First-principles data

Q: What does GGA-PBE give for Ho$_2$HfO$_4$Br$_2$ in Ccce?
A: The volumetric mass density is 7.08 g/cc and the energy relative to competing phases is 47 meV per atom.

Task: estimate the r2SCAN+U result for CoMnSiO4 in Cc.
Answer: atomic volume 11.9 Å3/atom

Q: What does r²SCAN give for Cu$_3$FeSnS$_5$ in C222?
A: The calculated energy gap is 0.34 eV.

Task: estimate the r²SCAN result for alpha-B$_2$O$_3$ in P3$_1$21 (non-spin-polarized).
Answer: E$_f$ -2.54 eV per atom
Measurements on B2O3 (α, hexagonal, P3121) find a formation enthalpy of -302 kcal/mol (298 K).

Q: What does HSE give for YbLu$_2$O$_4$ in Cmcm?
A: The Heyd–Scuseria–Ernzerhof (HSE06) energy gap E$_g$ is 1.00 eV.

Q: What does r2SCAN+rVV10 give for Mo$_2$BrF$_5$ in Cm?
A: The volumetric mass density is 4.50 g/cc, the energy relative to competing phases is 42 meV per atom and the energy of cohesion is 4.50 eV per atom.

Q: What does GGA-PBE give for ZnBeS$_2$ in I$\bar{4}$2d?
A: The volumetric mass density is 3.37 g/cc and the energy of cohesion is 3.67 eV per atom.

Q: What does r²SCAN give for Rb$_2$Hg$_3$In in R$\bar{3}$m?
A: The atomic volume is 32.4 Å3/atom.

Q: What does G₀W₀@r2SCAN give for H2SiO2 in P4332?
A: The calculated E$_g$,dir − E$_g$ (G0W0, no excitonic effects) is 0.00 eV.

Q: What does r2SCAN+rVV10 give for Ag$_2$Fe$_3$Cl$_{13}$ in P1?
A: The atomic volume is 26.4 Å3/atom.

Q: What does r²SCAN give for SrAlSnH in P3m1?
A: The E$_f$ is -0.55 eV per atom.

Q: What does GGA-PBE give for Na2Ca8Pb3Bi2 in I4/mmm?
A: The volumetric mass density is 4.17 g/cc, the energy relative to competing phases is 64 meV per atom and the energy of cohesion is 2.63 eV per atom.